We ran r²SCAN on Ba3Au2In in P4/mmm, No. 123 and found that its absorption of a small sphere in water (400 to 700 nm) is 40 μm²/μm³ and its absorption of a small sphere in water (700 to 1350 nm) is 8.6 μm²/μm³.

When L21 ScAu2In is calculated with r²SCAN, the absorption of a small sphere in water (400 to 700 nm) is 22 μm²/μm³ and the absorption of a small sphere in water (700 to 1350 nm) is 3.8 μm²/μm³.

We ran r²SCAN on Mg2HfZr in P4mm, No. 99 and found that its absorption of a small sphere in water (400 to 700 nm) is 12 μm²/μm³ and its absorption of a small sphere in water (700 to 1350 nm) is 3.7 μm²/μm³.

When CrFe4Ir in F-43m, No. 216 is calculated with r²SCAN, the absorption of a small sphere in water (400 to 700 nm) is 11 μm²/μm³ and the absorption of a small sphere in water (700 to 1350 nm) is 3.3 μm²/μm³.

We ran r²SCAN on Sc2Ru3Al in P63/mmc, No. 194 and found that its absorption of a small sphere in water (400 to 700 nm) is 11 μm²/μm³ and its absorption of a small sphere in water (700 to 1350 nm) is 4.0 μm²/μm³.

We ran r²SCAN on Mg4NiBi in Immm, No. 71 and found that its absorption of a small sphere in water (400 to 700 nm) is 12 μm²/μm³ and its absorption of a small sphere in water (700 to 1350 nm) is 4.2 μm²/μm³.

We ran r²SCAN on MgInF6 in Fm-3m, No. 225 and found that its absorption of a small sphere in water (400 to 700 nm) is 0.24 μm²/μm³ and its absorption of a small sphere in water (700 to 1350 nm) is 6.7 μm²/μm³.

When Tb2Mg3Ni2 in Cmmm, No. 65 is calculated with r²SCAN, the absorption of a small sphere in water (400 to 700 nm) is 19 μm²/μm³ and the absorption of a small sphere in water (700 to 1350 nm) is 3.9 μm²/μm³.

We ran r²SCAN on Pd2Au8In in C2/m and found that its absorption of a small sphere in water (400 to 700 nm) is 25 μm²/μm³ and its absorption of a small sphere in water (700 to 1350 nm) is 4.3 μm²/μm³.

When Pd4AgB in Immm, No. 71 is calculated with r²SCAN, the absorption of a small sphere in water (400 to 700 nm) is 19 μm²/μm³ and the absorption of a small sphere in water (700 to 1350 nm) is 4.4 μm²/μm³.

We ran r²SCAN on Ba2Pd6SbAs in R-3m and found that its absorption of a small sphere in water (400 to 700 nm) is 21 μm²/μm³ and its absorption of a small sphere in water (700 to 1350 nm) is 7.3 μm²/μm³.

When Sc3ZnN in R-3c, No. 167 is calculated with r²SCAN, the absorption of a small sphere in water (400 to 700 nm) is 15 μm²/μm³ and the absorption of a small sphere in water (700 to 1350 nm) is 4.9 μm²/μm³.

When SmMn7O12 in Im-3, No. 204 is calculated with r2SCAN+U, the absorption of a small sphere in water (400 to 700 nm) is 11 μm²/μm³ and the absorption of a small sphere in water (700 to 1350 nm) is 24 μm²/μm³.

We ran r²SCAN on Cu3Ag2Au4 in C2/m, No. 12 and found that its absorption of a small sphere in water (400 to 700 nm) is 32 μm²/μm³ and its absorption of a small sphere in water (700 to 1350 nm) is 1.1 μm²/μm³.

When Sc2C in Cmcm, No. 63 is calculated with r²SCAN, the absorption of a small sphere in water (400 to 700 nm) is 18 μm²/μm³ and the absorption of a small sphere in water (700 to 1350 nm) is 5.9 μm²/μm³.

We ran r²SCAN on Sr3Au8Sn3 in Pnnm, No. 58 and found that its absorption of a small sphere in water (400 to 700 nm) is 20 μm²/μm³ and its absorption of a small sphere in water (700 to 1350 nm) is 4.8 μm²/μm³.

We ran r2SCAN+rVV10 on Li4Ba3Bi4 in Immm and found that its absorption of a small sphere in water (400 to 700 nm) is 6.7 μm²/μm³ and its absorption of a small sphere in water (700 to 1350 nm) is 2.0 μm²/μm³.

When Ra4Au in Pm-3m, No. 221 is calculated with r²SCAN, the absorption of a small sphere in water (400 to 700 nm) is 49 μm²/μm³ and the absorption of a small sphere in water (700 to 1350 nm) is 7.6 μm²/μm³.

When Y4Mg3Ag in P4/mmm, No. 123 is calculated with r²SCAN, the absorption of a small sphere in water (400 to 700 nm) is 22 μm²/μm³ and the absorption of a small sphere in water (700 to 1350 nm) is 7.5 μm²/μm³.

When AuHfN in I4/mmm, No. 139 is calculated with r²SCAN, the absorption of a small sphere in water (400 to 700 nm) is 20 μm²/μm³ and the absorption of a small sphere in water (700 to 1350 nm) is 4.1 μm²/μm³.

We ran r²SCAN on SrZn4 in I4/mmm, No. 139 and found that its absorption of a small sphere in water (400 to 700 nm) is 23 μm²/μm³ and its absorption of a small sphere in water (700 to 1350 nm) is 3.8 μm²/μm³.

We ran r²SCAN on SrPt2Al2 in P4/nmm, No. 129 and found that its absorption of a small sphere in water (400 to 700 nm) is 31 μm²/μm³ and its absorption of a small sphere in water (700 to 1350 nm) is 4.7 μm²/μm³.

We ran r²SCAN on Pd2SnSe3 in P-3m1, No. 164 and found that its absorption of a small sphere in water (400 to 700 nm) is 17 μm²/μm³ and its absorption of a small sphere in water (700 to 1350 nm) is 6.3 μm²/μm³.

When Mn2FeCuN in P4/mmm, No. 123 is calculated with r²SCAN, the absorption of a small sphere in water (400 to 700 nm) is 16 μm²/μm³ and the absorption of a small sphere in water (700 to 1350 nm) is 6.4 μm²/μm³.

We ran r²SCAN on Ba2SnN2 in Cmce, No. 64 and found that its absorption of a small sphere in water (400 to 700 nm) is 7.6 μm²/μm³ and its absorption of a small sphere in water (700 to 1350 nm) is 6.2 μm²/μm³.

When La2PdSn8 in P4/mmm is calculated with r²SCAN, the absorption of a small sphere in water (400 to 700 nm) is 13 μm²/μm³ and the absorption of a small sphere in water (700 to 1350 nm) is 2.5 μm²/μm³.

When Y2Au3Al5 in Ibam, No. 72 is calculated with r²SCAN, the absorption of a small sphere in water (400 to 700 nm) is 16 μm²/μm³ and the absorption of a small sphere in water (700 to 1350 nm) is 6.7 μm²/μm³.

We ran r²SCAN on Pd2CuP in Pnma, No. 62 and found that its absorption of a small sphere in water (400 to 700 nm) is 19 μm²/μm³ and its absorption of a small sphere in water (700 to 1350 nm) is 6.2 μm²/μm³.

We ran r²SCAN on NiSnS in P213, No. 198 and found that its absorption of a small sphere in water (400 to 700 nm) is 11 μm²/μm³ and its absorption of a small sphere in water (700 to 1350 nm) is 3.3 μm²/μm³.

We ran r²SCAN on Sr2PdAgN in P4/mmm, No. 123 and found that its absorption of a small sphere in water (400 to 700 nm) is 23 μm²/μm³ and its absorption of a small sphere in water (700 to 1350 nm) is 8.6 μm²/μm³.

We ran r²SCAN on La2Cu2Ag in Cmmm, No. 65 and found that its absorption of a small sphere in water (400 to 700 nm) is 28 μm²/μm³ and its absorption of a small sphere in water (700 to 1350 nm) is 4.0 μm²/μm³.

When Sr2Ni3PdSb4 in P-4m2 is calculated with r²SCAN, the absorption of a small sphere in water (400 to 700 nm) is 24 μm²/μm³ and the absorption of a small sphere in water (700 to 1350 nm) is 8.0 μm²/μm³.